clean GaN(101̄0) slab, surface Ga atom (bonded to 3 N, and to O of the adsorbate; 0.1 Å above the adsorbate-free surface's top heavy atom) beside reacted MeOH (split into CH3O (on Ga) and H (on N)), adsorbed at a surface density of 1.01 × 10¹⁴ per cm² | r2SCAN on r2SCAN+rVV10 geometries (remark: other products may be lower) | ground-state Bader charge of Ga: 1.71 e | net Bader charge of the core-ionized gallium atom, core-hole charge included: 2.05 e